Calculated properties

According to WC, LaAgZn2 [R3m] (remark: doubtful: it includes the strain energy of another functional's geometry) has a ΔE_f of -0.2 eV/atom.